Simulation summary

crystal	system	functional	remark	interatomic distance of the newly created As-Si bond in the reaction product [Å]	interatomic distance of the newly created H-Si bond in the reaction product [Å]
2×1-reconstructed clean Si(001)	reaction AsH2C(CH3)3(g) → AsHC(CH3)3* + H* (dissociative adsorption) at neighbouring atoms of two dimers in one row (bare Si and bare Si), lateral cell area of 2.36 nm²	r²SCAN+rVV10	the path was followed in a higher electronic state	2.38	1.49
clean Si(001)-2×1, with one C atom just under the site	reaction AsH3(g) → AsH2* + H* (dissociative adsorption) at the two atoms of one dimer (bare Si and bare Si), 2.36 nm² cell	r²SCAN+rVV10	-	2.38	1.49